First-principles data

PBEsol gives rocksalt TiN (-0.8% uniaxial strain along [111]) a density of states within about 0.2 eV of the Fermi energy of 0.404 states/eV per atom, an average Fermi velocity of 7.277 10⁵ m/s, a strain energy Es of 0.810 meV/atom and an axial stress under uniaxial loading (tensile positive) of -3.460 GPa.
EAM (force field) gives WMo2 [P-3m1] (+2.4% biaxial strain in the (0001) plane) a cell volume per atom of 16 Å³/atom.